Calculated properties

When a free-standing (101) film of 6 cation layers cut from anatase (I41/amd) TiO2 (2×1 cell, bare, doped with 1 Hf for Ti per 39 Å² cell, dopants in the middle layers) is calculated with one-shot HSE06 on r²SCAN+rVV10 orbitals and geometries (remark: not checked against measurements), the solution energy (taking up monoclinic HfO2 and giving off rutile TiO2) is 0.462 eV per Hf. When a shorted MIM capacitor with a wurtzite Al0.67Sc0.33N(0001) dielectric and Pt(111) electrodes (8 cation planes thick, ordered alloy with zigzag chains of the rarer cation, fcc Pt strained to fit the film, abrupt single-domain model, with Ti in place of the metal of the electrode's first plane at its top interface, at the top electrode) is calculated with spin-polarized r²SCAN+rVV10 on geometries relaxed without spin (remark: the same calculation in r2SCAN+rVV10 missed its lab check; an electrode reconstructed; includes any change in the interface's bonding), the change in the electron barrier on polarization switching (pointing away from the electrode minus toward it) is -0.32 eV. When Si-N bond breaking by aqueous NH4⁺/HF2⁻ etchant in the Si nitride model cluster Si(NH2)2(OH)-N(SiH3)2 (reactants plus 3 explicit H2O, preformed etchant complex conc. 1 M, associative mechanism, alt. to lowest path found) is calculated with ωB97M-V/SMD//B3LYP-D4 (remark: this method missed its lab check; ωB97M-V's Si-N barriers are far below those from measured etch rates), the Gibbs energy barrier at 25 °C (largest rise from the reactants or any minimum reached first) is 97.3 kJ/mol. We ran LAK on r²SCAN geometries on an In atom (bonded to 5 O; 3.96 Å from the defect) at an O vacancy holding two H (charge 0; as two H on metals; the missing O was bonded to 1 In, 1 Ga and 1 Zn; nearest metals Ga at 1.7 Å, Zn at 2.0 Å, In at 2.6 Å, Zn at 3.0 Å and In at 3.6 Å) in InGaZnO4 (amorphous, low density, 5.24 g/cm³) (remark: such values missed their lab check, which had only other elements; a learned potential made the glass; includes a lasting rearrangement of the glass) and found that its quadrupole coupling C_Q of ¹¹⁵In is 246 MHz. When an ordered monolayer of the alkyne C10H18 (Si-H* + R-C≡CH → Si-CH=CHR*, R = octyl) on H-capped Si(110) (every first-layer Si bearing a single H) (3.19 molecules/nm², 2 per cell) is calculated with rev-vdW-DF2, the number of gauche bonds in the tails is 0 per cell, the mean number of bonds to the surface is 1 per molecule and the mean bond length from the molecule's C to the surface's Si is 1.87 Å. When gaseous AlH2(NCO) (name: dihydrido(isocyanato)aluminium) is calculated with binary-encounter-Bethe (BEB) theory on G0W0 levels//ωB97X-D3(BJ) (remark: this method missed its lab check), the peak total electron-impact ionization cross section is 8.22 Å². We ran RPBE//rev-vdW-DF2 on the surface step Ni(CH2CHCH2)2(ads) → Ni(CH2CHCH2)(ads) + CH2CHCH2(ads) on Ni/Si-terminated NiSi(111) with a preadsorbed H coverage of 2.6 nm⁻² (A = 1.16 nm²) (remark: the layer rearranges into a higher form than its reference, and a lower one may exist) and found that its activation barrier from the adsorbed reactant is 0.56 eV, its energy of the transition state relative to the gas-phase reactant is -0.11 eV and its energy of the transition state less that on the clean surface, both relative to the gas is 0.85 eV. We ran PBEsol ΔSCF on r²SCAN+rVV10 geometries on an O atom (bonded to H and O; donating an H bond to N) of intact adsorbed H2O2 on bare (0001) face of beta-Si3N4 (at a coverage of 0.67/nm²) (remark: its lab check passed, but had no case like this; the surface is metastable, as it has a lower form; at best metastable, as a reacted form is lower; less sure, as electrons probably drifted into a level that the hole pulls down) and found that its core-level O 1s binding energy (from the vacuum level of the adsorbate-free surface, calibrated to one measured line) is 538.03 eV.